First-principles data

At the HSE level, CaLiSb [Pnma, orthorhombic] shows a calculated E$_{g}$^dir of 1.112 eV and a median photon energy of the optical transitions of 3.746 eV.
According to LDA, antimony at the molybdenum position (SbMo) in MoTiS$_{2}$Te$_{2}$ [P$\bar{6}$m2, hexagonal] (1 of 4 replaced) has a density of states N(E) averaged over approximately E$_{F}$ ± 0.4 eV of 0.583 states/eV per atom.
According to vdW-DF3-opt1, the Sn$_{2}$STe (0 1 0) surface [Pmc2$_{1}$, orthorhombic] (d$_{slab}$ = 13.8 Å) (remark: doubtful: it includes the strain energy of another functional's geometry) has a surface energy σ of 0.38 J/m².
At the MS-B86bl level, arsenic at the manganese position (AsMn) in MnN [I4/mmm, tetragonal] (1 of 16 replaced) shows a density of states N(E) averaged over approximately E$_{F}$ ± 0.4 eV of 0.358 states/eV per atom, a DOS spin polarization near E$_{F}$ of 0.90 %, a total magnetic moment per cell of 3.089 Bohr magnetons and a largest local spin magnetic moment μ$_{spin}$ of 3.418 Bohr magnetons.
At the optB88-vdW level, Pd substituting for Cu in RuCu3Al8 [Pm-3m] (1 in 6) shows a substitution energy of -1.20 eV.
According to AM05, Ag$_{6}$AsPO$_{6}$ [R3, rhombohedral] (remark: doubtful: it includes the strain energy of another functional's geometry) has an Ag$_{3}$AsO$_{3}$–Ag$_{3}$PO$_{3}$ mixing energy (R3c endmembers as reference) of 7.238 meV/atom.
At the mBEEF level, the (100) surface of NaBGeO4 [I-4] (7.2 Å film) (remark: doubtful: it includes the strain energy of another functional's geometry) shows a surface energy σ of 1.05 J/m².
At the HSE level, silicon at the carbon position (Si$_\text{C}$) (next to 3 Hf and 3 Ta) in Ta$_{2}$HfV$_{2}$C$_{5}$ [R3m, rhombohedral] (1 of 20 replaced) shows a substitution energy of 4.47 eV.
According to G0W0+BSE, Li$_{3}$NaC$_{2}$O$_{6}$ [P$\bar{3}$m1, trigonal] has a ground-state direct-exciton binding energy of 1.946 eV and a refractive index n at 589 nm with electron-hole interaction of 1.569.
At the BLYP level, the InNiNb$_{4}$C$_{2}$ (11$\bar{2}$0) surface [P$\bar{6}$m2, hexagonal] (d$_{slab}$ = 6.2 Å) (remark: doubtful: it includes the strain energy of another functional's geometry) shows a surface energy σ of 1.80 J/m².
According to GGA-PBEsol, CuMn2GeO6 [R3] has a net magnetization of 0.70 μB/atom.
According to MACE-MPA-0 (machine-learned potential), the neutral magnesium vacancy (VMg) (site 2 of 4) in PdMg$_{3}$ [P6$_{3}$cm, hexagonal] (24-atom cell, Pd-rich growth conditions) has a defect formation energy of 0.31 eV.
According to B1WC, Se substituting for Br in Li5NBr2 [Immm] (1 in 8) has a calculated widest DOS gap near the Fermi level E$_{F}$ of 2.388 eV, a calculated E$_{gap}$ (HOMO-LUMO) of 0.548 eV, a total magnetic moment per cell of 1 Bohr magnetons and a largest local spin magnetic moment μ$_{spin}$ of 0.362 Bohr magnetons.
According to PET-OMAD-S (machine-learned potential), antimony at the ruthenium position (SbRu) in WC-type RuB (1 of 18 replaced) has a substitution energy of 4.54 eV.
According to r²SCAN, the Sn$_{2}$PtPd$_{2}$ (1 0 0) surface [Cmc2$_{1}$, orthorhombic] (d$_{slab}$ = 4.3 Å) has a work function of 4.60 eV.
At the r²SCAN level, the Sn$_{2}$ZnAg$_{6}$ (1 1 0) surface [Immm, orthorhombic] (d$_{slab}$ = 8.5 Å) shows an average nearest-neighbor distance of 2.697 Å, a slab thickness between the outermost nuclei of 6.514 Å and a shortest nearest-neighbor distance of 2.638 Å.
According to r²SCAN, the BaSF (1 0 0) surface [C2/m, monoclinic] (d$_{slab}$ = 8.8 Å) has an ionization potential of 3.28 eV.
According to GGA-PBEsol, gallium at the iron position (GaFe) in tetrataenite (FeNi) (1 of 16 replaced) has an a-axis lattice constant of 2.479 Å, a lattice constant c of 3.527 Å, a ⟨d⟩ from the doped site to its 12 NNs of 2.507 Å and an atomic volume change ΔΩ/Ω$_{0}$ of 0.642 %.
According to LDA, the (010) surface of CoPTe [P21/c] (5.8 Å film) has a conduction band minimum below the vacuum level of 4.91 eV.
According to AM05, the (10-10) surface of Hf3Pd2In3 [P-62m] (19.3 Å film) has a calculated band gap of 0.00 eV.
At the HISS level, germanium at the magnesium position (Ge$_\text{Mg}$) (site 1 of 2) in V$_{2}$Mg$_{3}$O$_{8}$ [Cmce, orthorhombic] (1 of 6 replaced) (remark: doubtful) shows a calculated widest DOS gap near the Fermi level E$_{F}$ of 3.070 eV. When undoped V2Mg3O8 (Cmce) is measured, the optical gap is 3.85 eV (fundamental absorption boundary, optical absorption).
According to HSE, Ru substituting for Ir (next to 6 Ir, 4 Mg and 4 Zr) in MgZr2Ir3 [P4/mmm] (1 in 12) has a density of states N(E) averaged over approximately E$_{F}$ ± 0.4 eV of 0.335 states/eV per atom.
According to HISS+SOC, the MoHfGe (0 0 1) surface [Pnma, orthorhombic] (d$_{slab}$ = 12.4 Å) has a density of states N(E) averaged over approximately E$_{F}$ ± 0.2 eV of 0.404 states/eV per atom.
According to AM05, the ZnPd$_{2}$Y$_{3}$ (10$\bar{1}$0) surface [P$\bar{3}$m1, trigonal] (d$_{slab}$ = 8.5 Å) has a density of states N(E) averaged over approximately E$_{F}$ ± 0.2 eV of 0.686 states/eV per atom.